First-principles data

## LiSi<sub>2</sub>N<sub>3</sub> (110) surface (Cmc2<sub>1</sub>)
G0W0 from r2SCAN, with the vacuum from r2SCAN results
G0W0 electron affinity: -0.33 eV
IP (G0W0, most stable surface): 7.10 eV

## sinoite (Si<sub>2</sub>ON<sub>2</sub>), (110) surface plane
G0W0 from r2SCAN, with the vacuum from r2SCAN results
G0W0 electron affinity: 1.09 eV
IP (G0W0, most stable surface): 8.74 eV

## Ba<sub>3</sub>As<sub>2</sub>O<sub>8</sub> (0001) surface (R-3m)
G0W0 from r2SCAN, with the vacuum from r2SCAN results
G0W0 electron affinity: -0.91 eV
IP (G0W0, most stable surface): 6.42 eV

## BaCd(SeO3)2 (Pnma), (410) surface
G0W0 from r2SCAN, with the vacuum from r2SCAN results
remark: about 0.6 eV less on a face of like energy
G0W0 electron affinity: 2.36 eV
IP (G0W0, most stable surface): 8.08 eV

## tetragonal WBaO<sub>4</sub> (001) surface
band alignment in G0W0 (on r2SCAN's bands) results
G0W0 electron affinity: 1.33 eV

## Pb<sub>2</sub>TeO<sub>5</sub> (100) surface (C2/c)
G0W0 from r2SCAN, with the vacuum from r2SCAN results
G0W0 electron affinity: 2.88 eV
IP (G0W0, most stable surface): 6.68 eV

## BaZr(BO3)2 (R-3c), (0001) surface
G0W0 from r2SCAN, with the vacuum from r2SCAN results
remark: about 2.8 eV more on a face of like energy
G0W0 electron affinity: -1.21 eV
IP (G0W0, most stable surface): 5.94 eV

## ScCaH<sub>5</sub> (111) surface (C2/c)
G0W0 from r2SCAN, with the vacuum from r2SCAN results
G0W0 electron affinity: 3.12 eV
IP (G0W0, most stable surface): 6.09 eV

## LaBaH<sub>5</sub> (110) surface (I4<sub>1</sub>md)
G0W0 from r2SCAN, with the vacuum from r2SCAN results
remark: a learned potential puts a cut that couldn't be used 0.11 J/m² lower; the crystal distorts in a learned potential
G0W0 electron affinity: 1.91 eV
IP (G0W0, most stable surface): 4.94 eV

## Sr2ZrO4 (Pbam), (101) surface
G0W0 from r2SCAN, with the vacuum from r2SCAN results
G0W0 electron affinity: 0.15 eV
IP (G0W0, most stable surface): 5.89 eV

## chalcopyrite MgGeP<sub>2</sub> (110) surface
band alignment in G0W0 (on r2SCAN's bands) results
remark: about 0.3 eV less on a face of like energy
G0W0 electron affinity: 3.86 eV
G0W0 valence band offset (hole barrier) from InP at the most stable surface: 0.18 eV
limiting band-offset barrier for carriers from InP (G₀W₀): 0.18 eV

## AlMgH<sub>5</sub> (001) surface (C222<sub>1</sub>)
G0W0 from r2SCAN, with the vacuum from r2SCAN results
G0W0 electron affinity: 2.24 eV
IP (G0W0, most stable surface): 7.98 eV